Q: What does r2SCAN give for diyttrium carbide (Y2C) [P-3m1, No. 164]?
A: The ρλ perpendicular to the c-axis is 15.52 10⁻¹⁶ Ω m² and the product of resistivity and electron mean free path along the c direction is 37.79 10⁻¹⁶ Ω m².

Task: estimate the r2SCAN result for Au2PdSn [R3m].
Answer: ρλ perpendicular to the c-axis 11.10 10⁻¹⁶ Ω m² and product of resistivity and electron mean free path along the c direction 10.59 10⁻¹⁶ Ω m²

Task: estimate the PBEsol result for SrPdZn2 [R3m, No. 160].
Answer: ρλ perpendicular to the c-axis 9.959 10⁻¹⁶ Ω m², Hill-averaged Poisson ratio 0.319, longitudinal sound velocity v_l (polycrystalline) 3.712 km s⁻¹, polycrystalline shear wave velocity 1.914 km s⁻¹ and θ_D^el 227.9 K

Q: What does PBEsol give for NbPtSi [P4/nmm]?
A: The ρλ perpendicular to the c-axis is 20.09 10⁻¹⁶ Ω m², the product of resistivity and electron mean free path along the c direction is 10.07 10⁻¹⁶ Ω m², the Hill-averaged Poisson ratio is 0.312, the longitudinal sound velocity v_l (polycrystalline) is 5.615 km s⁻¹, the polycrystalline shear wave velocity is 2.935 km s⁻¹ and the θ_D^el is 393.7 K.

Q: What does r²SCAN+D3(BJ)-ATM give for W2SiP [P4mm]?
A: The ρλ perpendicular to the c-axis is 13.43 10⁻¹⁶ Ω m² and the product of resistivity and electron mean free path along the c direction is 13.33 10⁻¹⁶ Ω m².

Q: What does PBEsol give for CaAgYZn [P4mm, No. 99]?
A: The ρλ perpendicular to the c-axis is 14.97 10⁻¹⁶ Ω m², the product of resistivity and electron mean free path along the c direction is 22.59 10⁻¹⁶ Ω m², the Hill-averaged Poisson ratio is 0.267, the longitudinal sound velocity v_l (polycrystalline) is 4.058 km s⁻¹, the polycrystalline shear wave velocity is 2.290 km s⁻¹ and the θ_D^el is 266.2 K.

Task: estimate the r2SCAN result for Pt [I4/mmm].
Answer: ρλ perpendicular to the c-axis 4.099 10⁻¹⁶ Ω m², product of resistivity and electron mean free path along the c direction 3.426 10⁻¹⁶ Ω m² and structural energy difference ΔE relative to the fcc phase -4.58 meV atom⁻¹

Q: What does PBEsol give for IrCu [P4mm, No. 99]?
A: The ρλ perpendicular to the c-axis is 7.352 10⁻¹⁶ Ω m², the product of resistivity and electron mean free path along the c direction is 14.91 10⁻¹⁶ Ω m², the Hill-averaged Poisson ratio is 0.315, the longitudinal sound velocity v_l (polycrystalline) is 4.850 km s⁻¹, the polycrystalline shear wave velocity is 2.523 km s⁻¹ and the θ_D^el is 358.8 K.

Task: estimate the PBEsol result for Ca2PtAu3 [R-3m, No. 166].
Answer: ρλ perpendicular to the c-axis 14.36 10⁻¹⁶ Ω m², product of resistivity and electron mean free path along the c direction 21.83 10⁻¹⁶ Ω m², Hill-averaged Poisson ratio 0.331, longitudinal sound velocity v_l (polycrystalline) 3.729 km s⁻¹, polycrystalline shear wave velocity 1.874 km s⁻¹ and θ_D^el 230.9 K

Task: estimate the r2SCAN result for TiZn2Sn [P4/mmm].
Answer: ρλ perpendicular to the c-axis 15.94 10⁻¹⁶ Ω m² and product of resistivity and electron mean free path along the c direction 16.29 10⁻¹⁶ Ω m²

Q: What does r2SCAN give for SrMgGaGe2 [I-4m2, No. 119]?
A: The ρλ perpendicular to the c-axis is 35.51 10⁻¹⁶ Ω m², the product of resistivity and electron mean free path along the c direction is 9.848 10⁻¹⁶ Ω m², the Hill-averaged Poisson ratio is 0.318, the longitudinal sound velocity v_l (polycrystalline) is 4.114 km s⁻¹, the polycrystalline shear wave velocity is 2.126 km s⁻¹ and the θ_D^el is 251.4 K.

Q: What does r2SCAN give for MoPtNi2 [I-4m2]?
A: The ρλ perpendicular to the c-axis is 7.804 10⁻¹⁶ Ω m² and the product of resistivity and electron mean free path along the c direction is 22.72 10⁻¹⁶ Ω m².